First-principles data

Within r2SCAN+D3(BJ), a 2D sheet of ordered WS₁.₅Te₀.₅ (space group Pmn2₁) (2 layers) is found to have a cleavage energy of 0.52 J/m2. A 2D sheet of VSn₂S₂Se₄ (space group C2/m) (1 layer) was studied in PBE+D3(BJ), where its cleavage energy equals 0.41 J/m2. Within PBE+D3(BJ), a 2D sheet of ordered In₀.₅Ga₀.₅S (space group R3m) (1 layer) is found to have a cleavage energy of 0.30 J/m2. Within MACE-MPA-0+D3(BJ) (machine-learned potential), a sheet of NbWReS6 (space group Cm) (1 layer) is found to have a cleavage energy of 0.61 J/m2. Within PBE+D3(BJ), a 2D sheet of NbSnS₄ (space group C2/m) (2 layers) is found to have a cleavage energy of 0.44 J/m2. Within PBEsol, a 2D sheet of BN (space group P6̄m2) (3 layers) (remark: doubtful: it includes the strain energy of another functional's geometry) is found to have a cleavage energy of 0.03 J/m2. A 2D sheet of BiSbTe₃ (space group R3m) (3 layers) was studied in MACE-MPA-0+D3(BJ) (machine-learned potential), where its cleavage energy equals 0.50 J/m2. Within PBE+D3(BJ), a 2D sheet of Hf₂ZrS₆ (space group R3̄) (1 layer) is found to have a cleavage energy of 0.40 J/m2. Within rev-vdW-DF2, a 2D sheet of SnSi₂C₃ (space group Imm2) (1 layer) (remark: doubtful) is found to have a cleavage energy of 0.33 J/m2. Within vdW-DF-C09, a sheet of orthorhombic GeS (space group Pnma) (2 layers) is found to have a cleavage energy of 0.69 J/m2. A sheet of WSSe (space group P-3m1) (1 layer) was studied in PBE+D3(BJ), where its cleavage energy equals 0.57 J/m2. A 2D sheet of LiOH (space group P4/nmm) (1 layer) was studied in r2SCAN+D3(BJ), where its cleavage energy equals 0.42 J/m2. Within r2SCAN+D3(BJ), a sheet of AgBiOCl2 (space group Cmcm) (1 layer) is found to have a cleavage energy of 0.95 J/m2. A 2D sheet of CoC₂N₂S₂ (space group C2/m) (1 layer) was studied in LDA, where its cleavage energy equals 0.19 J/m2. Within MACE-MPA-0+D3(BJ) (machine-learned potential), a 2D sheet of SbPO₄ (space group P2₁/m) (1 layer) is found to have a cleavage energy of 0.58 J/m2. A 2D sheet of Fe₂AsI (space group P4mm) (1 layer) was studied in PBE+D3(BJ), where its cleavage energy equals 0.65 J/m2.